DFT results

Formula  Theory  Remark  Q along [1-100] (formation + migration) [eV]  Q along [11-2-6] (formation + migration) [eV]  Activation energy difference relative to bulk diffusion, along the easiest direction [eV]  Activation energy of the triple product sδD_gb minus that of bulk diffusion (easiest direction) [eV]
diffusion of Sb along the (11-21)[1-100] symmetric tilt GB in hcp Ru  DFT (PBEsol)  the same calculation in r2SCAN missed its lab check  3.36  3.36  -1.65  -2.24